Computed values

- OH-terminated α-cristobalite SiO$_{2}$(101) bearing 4.9 single Si–OH groups per square nanometer, O atom (in C5H12CuNO; bonded to C and Cu; accepting an H bond from O) of the adsorbed product of the step O-H* + Cu(dmap)2 → O-Cu(dmap)* + Hdmap (dmap = 1-dimethylamino-2-propoxo), coverage = 0.61/nm2: PBEsol ΔSCF on r2SCAN+rVV10 geometries (remark: not checked against measurements; the product may have lower forms) core-level O 1s binding-energy shift (relative to O bonded to 2 H in gaseous H2O) -2.69 eV
- Al2O3 on As-terminated In0.5Ga0.5As(001), O atom (bonded to 1 H at 0.96 Å and 2 Al at 1.76 to 1.98 Å; bonded to the added H; 1.3 Å into the amorphous Al2O3 from the interface) at interstitial H (charge +1; 0.3 Å into the amorphous Al2O3 from the interface) in a stack: PBEsol ΔSCF on HSE06 geometries (remark: atoms' shifts narrowly missed their lab check; one small model of the interface; the alloy is an ordered stand-in; includes a wider rearrangement of the stack) core-level O 1s binding-energy shift (relative to the mean line inside the amorphous Al2O3 without the defect) 1.15 eV, initial-state part of the O 1s shift (relative to the mean line inside the amorphous Al2O3 without the defect) 1.25 eV, final-state (screening) part of the O 1s shift (relative to the mean line inside the amorphous Al2O3 without the defect) -0.10 eV
- bare GaN(10$\bar{1}$0) surface, O atom (in C4H10AlO; bonded to C and Al, and to Ga of the surface) of reacted AlMe2(OiPr) (split into C4H10AlO (on Ga and N) and CH3 (on Ga)), coverage = 1.01/nm2: PBEsol ΔSCF on r2SCAN+rVV10 geometries (remark: not checked against measurements; other products may be lower) core-level O 1s binding-energy shift (relative to O bonded to C and Al in gaseous AlMe2(OiPr)) 0.17 eV
- rhombohedral LaAlO$_{3}$, N$_{\mathrm{O}}$–Vac$_{\mathrm{O}}$, charge +3, atom: O with 1 N at 1.64 Å, 1 Al at 1.84 Å and 3 La at 2.43 to 3.23 Å, 1.6 Å from the defect: PBEsol ΔSCF on r2SCAN geometries (remark: such values missed their lab check) core-level O 1s binding-energy shift (relative to the perfect crystal) 2.16 eV
- monoclinic ZrO$_{2}$, Al$_{\mathrm{Zr}}$–Si$_{\mathrm{Zr}}$, charge -1, atom: O with 1 Si at 1.66 Å, 1 Al at 1.98 Å and 1 Zr at 2.19 Å, 1.7 Å from the defect: PBEsol ΔSCF on r2SCAN geometries (remark: such values missed their lab check) core-level O 1s binding-energy shift (relative to the same site in the perfect crystal) 0.67 eV, core-level O 1s binding-energy shift (relative to the mean over O's sites in the perfect crystal) 0.45 eV
- amorphous Ga$_{2}$O$_{3}$ (a-Ga$_{2}$O$_{3}$), O atom (of those within 4 Å) whose 1s level changes most at interstitial H (charge -1): LAK ΔSCF on r2SCAN geometries (remark: not checked against measurements; a learned potential made the glass; without the cell's charged background, about 0.2 eV higher per unit of positive charge; some sites aren't minima in HSE06; some sites include a lasting rearrangement of the glass; most sites probably have a lower form) core-level O 1s binding-energy shift (relative to its element's mean in the defect-free film, mean over 33 sites) -0.42 eV, core-level O 1s binding-energy shift (relative to its element's mean in the defect-free film, lowest of 33 sites) -1.40 eV, core-level O 1s binding-energy shift (relative to its element's mean in the defect-free film, highest of 33 sites) 0.60 eV
- amorphous ternary oxide containing gallium and zinc in a mole ratio of 2 to 1, O atom (neighbours Ga at 1.87 Å (which has 4 O), Ga at 1.87 Å (4 O), Ga at 2.07 Å (3 O); 3.14 Å from the defect) at an O vacancy (charge 0; the missing O was bonded to 3 Ga; nearest metals Ga at 1.4 Å, Ga at 1.5 Å, Ga at 2.8 Å, Ga at 3.4 Å and Ga at 3.6 Å): LAK ΔSCF on r2SCAN geometries (remark: not checked against measurements; a learned potential made the glass; includes a lasting rearrangement of the glass) core-level O 1s binding-energy shift (relative to its element's mean in the defect-free film) -0.04 eV
- amorphous ternary oxide containing indium and gallium in a mole ratio of 1 to 1, O atom (neighbours Ga at 1.85 Å (which has 5 O), Ga at 1.97 Å (4 O), In at 2.17 Å (5 O), In at 2.54 Å (6 O); 2.48 Å from the defect) at an O vacancy holding two H (charge 0; as two H on metals; the missing O was bonded to 2 In and 2 Ga; nearest metals Ga at 2.2 Å, Ga at 2.2 Å, In at 2.3 Å, In at 2.8 Å and In at 3.4 Å): r2SCAN ΔSCF (remark: not checked against measurements; a learned potential made the glass) core-level O 1s binding-energy shift (relative to its element's mean in the defect-free film) -0.52 eV